When orthorhombic Fe₂Rh in Cmmm is calculated with DFT (r2SCAN), the average volume per atom is 12.9 Å³ per atom.

When orthorhombic Zr₃OsB₄ in Pmmm is calculated with DFT (r2SCAN), the average volume per atom is 12.1 Å³ per atom.

When LaNbO3 in P21 is calculated with r²SCAN+rVV10, the average volume per atom is 14.0 Å³ per atom.

We ran DFT (r2SCAN) on hexagonal Fe₃ScIr₂O₉ in P6₃/mcm and found that its average volume per atom is 11.0 Å³ per atom.

We ran DFT (r2SCAN) on orthorhombic SrTi₃Ag₅ in Pmma and found that its average volume per atom is 20.2 Å³ per atom.

When orthorhombic Hf₃Si₅ in Cmcm is calculated with DFT (r2SCAN), the average volume per atom is 16.3 Å³ per atom.

When monoclinic Cu₂HgRuSe₄ in P2₁ is calculated with r²SCAN+rVV10, the average volume per atom is 19.2 Å³ per atom.

We ran r²SCAN+U on Ba2BiCoO5 in Pnma and found that its average volume per atom is 17.6 Å³ per atom.

We ran r²SCAN+U+rVV10 on monoclinic Mn₂HfSi₂O₉ in Cm and found that its average volume per atom is 11.8 Å³ per atom.

When tetragonal BaMgTiTe₄ in I4̄ is calculated with DFT (r2SCAN), the average volume per atom is 37.8 Å³ per atom.

When orthorhombic Ti₂CuSn in Cmmm is calculated with DFT (r2SCAN), the average volume per atom is 16.8 Å³ per atom.

When tetragonal VBe₁₂ in I4/mmm is calculated with DFT (r2SCAN), the average volume per atom is 8.3 Å³ per atom.

We ran DFT (r2SCAN) on rhombohedral FeIr₂Cu in R3̄m and found that its average volume per atom is 13.2 Å³ per atom.

We ran DFT (r2SCAN) on orthorhombic BaAl₂Ge in Pmmn and found that its average volume per atom is 24.9 Å³ per atom.

We ran r²SCAN+rVV10 on tetragonal CuHgS₄ in P4̄ and found that its average volume per atom is 20.5 Å³ per atom.

When monoclinic Pb₂MgIrO₆ in C2/m is calculated with DFT (r2SCAN), the average volume per atom is 12.5 Å³ per atom.

We ran r²SCAN+U+rVV10 on trigonal PbMnZrO₅ in P3 and found that its average volume per atom is 12.7 Å³ per atom.

When Sr2ZnSiS5 in P21/c is calculated with DFT (r2SCAN), the average volume per atom is 24.1 Å³ per atom.

When monoclinic Cu₆Ni₃W₄S₂₀ in C2 is calculated with r²SCAN+rVV10, the average volume per atom is 17.0 Å³ per atom.

We ran DFT (r2SCAN) on trigonal ZnGa₂ZrN₄ in P3m1 (non-spin-polarized) and found that its average volume per atom is 11.5 Å³ per atom.

When orthorhombic Y₃AlSb₄ in Pmm2 (non-spin-polarized) is calculated with r²SCAN+rVV10, the average volume per atom is 29.8 Å³ per atom.

When monoclinic SrYAlTiO₆ in P2₁ is calculated with DFT (r2SCAN), the average volume per atom is 11.0 Å³ per atom.

We ran r²SCAN+U+rVV10 on monoclinic CuSi₂O₅ in C2/m and found that its average volume per atom is 14.4 Å³ per atom.

We ran DFT (r2SCAN) on cubic Y₃VPd₁₂ in Im3̄m and found that its average volume per atom is 16.5 Å³ per atom.

We ran r²SCAN+rVV10 on tetragonal LiMgZnAlTe₄ in I4̄ and found that its average volume per atom is 30.1 Å³ per atom.

We ran DFT (r2SCAN) on Ca3LaAs3 in P213 and found that its average volume per atom is 26.4 Å³ per atom.

We ran r²SCANh on triclinic LiFe(SO₄)F in P1̄ and found that its average volume per atom is 11.0 Å³ per atom.

We ran r²SCAN+rVV10 on orthorhombic VNi₃P₃ in Pbam and found that its average volume per atom is 12.3 Å³ per atom.

We ran r²SCAN+rVV10 on orthorhombic Cr₂S₃ in Pbcn and found that its average volume per atom is 16.4 Å³ per atom.

When Mo2CoAs3 in P63/mmc is calculated with r²SCAN+rVV10, the average volume per atom is 15.2 Å³ per atom.

When orthorhombic Zn₅CN₂ in P222₁ is calculated with r²SCAN+rVV10, the average volume per atom is 13.5 Å³ per atom.

When triclinic Y₂TaO₅ in P1̄ is calculated with DFT (r2SCAN), the average volume per atom is 13.1 Å³ per atom.